Calculated properties

According to ωB97M-V//r2SCAN+rVV10, the reaction O-H* + SiHCl3 → O-SiHCl2* + HCl on amorphous Al₂O₃ surface with an OH density of 7.2 nm⁻² (1.11 nm² of surface per supercell) (remark: r2SCAN+rVV10 missed its lab check on barriers; a lower path may exist; an adduct forms first, over the path's highest saddle; one patch of a glass that a learned potential made; the slab has a lower form) has a transition-state energy of an earlier step on adsorption (relative to the separated reactants) of -0.46 eV.